| crystal | symmetry | case | theory | remark | result |
|---|---|---|---|---|---|
| amorphous Al2O3 with 7.2×10¹⁴ OH/cm² | - | MoO2Cl2 adsorbed on a full inhibitor layer of isopropanol (bound by iPrOH + OH* → C3H7O* + H2O; 3.6 per nm²), 1.11 nm² supercell, gas pressure 10 Pa | transition-state theory on rev-vdW-DF2//r2SCAN+rVV10 | not checked against measurements; one patch of a glass that a learned potential made; the slab has a lower form; with estimated vibrations | log10 θeq of the intact molecule at 400 °C, neglecting reactions -12.1 |
| the aqueous cleavage of the Si-H bond of Si(GeH3)2(OH)-H (a cluster model of SiGe) by OH⁻ | - | 3 further explicit waters, etchant at 1 mol/L, associative path | LC-ωPBE-D3(BJ)/SMD//B3LYP-D4 | this method missed its lab check; in ωB97M-V/SMD it lies below a neighboring minimum, so is no barrier from that side | Gibbs free energy of TS3 (H transfer) relative to the separated reactants at 25 °C 31.7 kJ mol⁻¹ |
| Al(C2H5)2 + RhCl(PF3)2 → Al(C2H5)2Cl + Rh(PF3)2 reaction with all species adsorbed on Al/Rh-terminated RhAl(110) | - | - | r2SCAN+rVV10//rev-vdW-DF2 | the same calculation in rev-vdW-DF2 missed its lab check; only an estimate, as no saddle converged | Ea relative to separately adsorbed reactants 0.56 eV |
| ZrSiO4 | I41/amd | C migration by the interstitial mechanism, path: the lowest for long-range travel along one line, charge +4 | HSE | a rival form or path lies close; not checked against measurements | lowest principal value of the elastic dipole difference, saddle point minus orientation-averaged ground state (positive = expansive) -11.6 eV; ΔP2 (ΔP1 ≤ ΔP2 ≤ ΔP3), principal values of the saddle-point elastic dipole minus the orientation-averaged ground-state dipole, positive = expansive 5.6 eV; largest principal value of the saddle-point elastic dipole tensor relative to the orientationally averaged ground-state dipole tensor (positive for lattice expansion) 10.8 eV |